DFT results

r²SCAN run on Bi2MnO6 [P-31m] finished: density of states within about 0.2 eV of the Fermi level = 0.325 states/eV per atom, spin polarisation near the Fermi level = -4.12 %
WC run on Zn2Au2La [I4/mmm] finished: density of states within about 0.2 eV of the Fermi level = 0.594 states/eV per atom
r²SCAN run on AlInScMg [Pmmm] finished: density of states within about 0.2 eV of the Fermi level = 0.306 states/eV per atom, mean Fermi velocity = 7.619 10⁵ m/s
rMS-RPBEl run on Au3Ge [Imm2] finished: density of states within about 0.2 eV of the Fermi level = 0.357 states/eV per atom, mean Fermi velocity = 7.789 10⁵ m/s, energy relative to the Pmmn structure = -0.41 meV/atom
GGA-PBEsol run on LaGdNi4Ga2 [P-6m2], at 8 GPa finished: density of states within about 0.2 eV of the Fermi level = 0.561 states/eV per atom, spin polarisation near the Fermi level = 0.03 %, largest spin moment on one atom = 6.938 μB
GGA-PBEsol run on AlGa3Au2Ca2 [Cm], uniaxial strain ∥ [100]: +1.2% finished: density of states within about 0.2 eV of the Fermi level = 0.303 states/eV per atom, energy relative to the unstrained cell = 0.902 meV/atom, uniaxial stress, positive in tension = 1.395 GPa
MS2 run on Al2ZnTa [P4/mmm] finished: density of states within about 0.2 eV of the Fermi level = 0.445 states/eV per atom, mean Fermi velocity = 5.958 10⁵ m/s, energy relative to the I4/mmm structure = 24.26 meV/atom
GGA-PBEsol run on Au2InBi2 [P63/mmc] finished: density of states within about 0.2 eV of the Fermi level = 0.349 states/eV per atom
LDA run on Ir2FeGe [Fm-3m] finished: density of states within about 0.2 eV of the Fermi level = 1.396 states/eV per atom, mean Fermi velocity = 1.888 10⁵ m/s, spin polarisation near the Fermi level = -73.98 %, largest spin moment on one atom = 2.644 μB
GGA-PBEsol run on V2Ru3Ir3 [R-3m], +5.4% shear strain between [0001] and [11-20] finished: density of states within about 0.2 eV of the Fermi level = 0.768 states/eV per atom, energy relative to the unstrained cell = 20.25 meV/atom, shear stress = 8.972 GPa
r²SCAN run on Pd2LaSb [Fm-3m] finished: density of states within about 0.2 eV of the Fermi level = 0.318 states/eV per atom, mean Fermi velocity = 5.304 10⁵ m/s
GGA-PBEsol run on Cu3Se2 [Cmcm] finished: density of states within about 0.2 eV of the Fermi level = 0.555 states/eV per atom
OFR2 run on Ni3RuTiSi3 [Amm2] finished: density of states within about 0.2 eV of the Fermi level = 0.517 states/eV per atom
GGA-PBEsol run on Ag3Sn4 [P-3m1] (remark: doubtful: the average over energy may be far from the value at the Fermi level itself, and can even change the other way) finished: density of states within about 0.2 eV of the Fermi level = 0.390 states/eV per atom
GGA-PBEsol run on In3Ca [Pm-3m] (remark: doubtful) finished: density of states within about 0.2 eV of the Fermi level = 0.474 states/eV per atom, mean Fermi velocity = 8.224 10⁵ m/s
r²SCAN run on Cr2PdTe6 [P-31m], at 2 GPa finished: density of states within about 0.2 eV of the Fermi level = 0.358 states/eV per atom, spin polarisation near the Fermi level = 27.19 %, largest spin moment on one atom = 2.721 μB
r²SCAN run on NiAg2CuIn2 [P3m1], -4.5% biaxial strain in the (0001) plane, other dimensions held finished: density of states within about 0.2 eV of the Fermi level = 0.273 states/eV per atom, energy relative to the unstrained cell = 66.12 meV/atom, mean in-plane stress, positive in tension = -16.05 GPa
LDA run on Cd3Ag3Mg2 [P-6m2], uniaxial strain ∥ [1-100]: -1.6% finished: density of states within about 0.2 eV of the Fermi level = 0.298 states/eV per atom
r²SCAN run on BiMnO3 [Pm-3m] finished: density of states within about 0.2 eV of the Fermi level = 0.167 states/eV per atom, largest spin moment on one atom = 3.401 μB [expt.: BiMnO3 (monoclinic perovskite, C2): ordered moment = 3.2 μB (for Mn, 20 K, neutron powder diffraction)]
HSE run on Al4Ta2Zr [I4/mmm] finished: density of states within about 0.2 eV of the Fermi level = 0.211 states/eV per atom
AM05 run on CuFeHf4P2 [Pm], uniaxial strain ∥ [001]: +3% finished: density of states within about 0.2 eV of the Fermi level = 0.617 states/eV per atom
HSE run on PdNiSn4 [P4/mmm] finished: density of states within about 0.2 eV of the Fermi level = 0.303 states/eV per atom
MS-PBEl run on Ag3Au2Y3 [P-62m], uniaxial strain ∥ [11-20]: +2% finished: density of states within about 0.2 eV of the Fermi level = 0.543 states/eV per atom
r²SCAN run on Cr2Nb3 [P4/mmm] finished: density of states within about 0.2 eV of the Fermi level = 0.987 states/eV per atom